DFT results

vdW-DF predicts that Pt substituting for Ir in A15 V3Ir (space group Pm-3n) (25% Pt) has a DOS near E<sub>F</sub> (about ±0.4 eV) of 0.943 states/eV per atom. HSEsol gives a (100)-oriented Ta<sub>2</sub>Ni<sub>3</sub> surface (space group P4/nmm) (film thickness 6.3 Å) a computed bandgap energy of 0.00 eV. PBEsol predicts that ScZr<sub>4</sub>Co<sub>5</sub> (space group P4/mmm) has an incompressibility of 135 GPa. r2SCAN predicts that ordered Zn<sub>0.5</sub>Hg<sub>1.5</sub>V<sub>2</sub>O<sub>7</sub> (space group C2) (remark: doubtful: the cell and its end members may not have kept one structure) has an alloy formation enthalpy from the C2/m parent compounds Zn<sub>2</sub>V<sub>2</sub>O<sub>7</sub> and Hg<sub>2</sub>V<sub>2</sub>O<sub>7</sub> of 4.450 meV atom⁻¹. LDA gives LaNi<sub>2</sub>SbC (space group Cmcm) (remark: doubtful: it includes the strain energy of another functional's geometry) a formation enthalpy of -0.34 eV atom⁻¹. HSE06 gives V<sub>O</sub><sup>0</sup> in actinium oxybromide (space group P4/nmm) (supercell of 24 atoms) a computed largest spacing between adjacent energy levels near the Fermi level of 3.818 eV and a computed HOMO-LUMO energy gap ΔE<sub>HL</sub> of 1.548 eV. r2SCAN gives Sb substituting for P in BeGePAs (space group Cc) (1 in 8) a ΔE<sub>sub</sub> of 1.12 eV. HSE06 predicts that In<sub>Al</sub> in Y<sub>4</sub>AlS<sub>3</sub> (space group Cmmm) (sublattice concentration 1/4) has a DOS near E<sub>F</sub> (about ±0.4 eV) of 0.300 states/eV per atom. r2SCAN predicts that Mo<sub>2</sub>W<sub>6</sub>Cr (space group Immm) has a formation enthalpy of 0.06 eV atom⁻¹. r²SCAN+SOC predicts that Sr2TiAlO6 (space group #225) has a DOS near E<sub>F</sub> (about ±0.4 eV) of 0.460 states/eV per atom. r2SCAN predicts that ordered Cd<sub>0.25</sub>Zn<sub>0.75</sub>Se<sub>0.5</sub>Te<sub>0.5</sub> (space group Amm2) has a formation enthalpy of -0.66 eV atom⁻¹. HSE06 predicts that Ba<sub>2</sub>RhNi (space group R3m) has a magnetic moment of 0.12 μB/atom. r2SCAN gives MoAl5 (space group P6322) a DOS near E<sub>F</sub> (about ±0.4 eV) of 0.175 states/eV per atom. PBEsol gives Rh3Ni4 (space group I4/mmm) a magnetic moment of 0.49 μB/atom. r2SCAN predicts that a (100)-oriented V<sub>7</sub>Co surface (space group I4/mmm) (film thickness 8.2 Å) has a work function Φ of 4.76 eV. PBEsol predicts that a (11-20)-oriented TiMo<sub>2</sub>RuN<sub>4</sub> surface (space group P-3m1) (film thickness 5.7 Å) has a DOS near E<sub>F</sub> (about ±0.2 eV) of 0.630 states/eV per atom.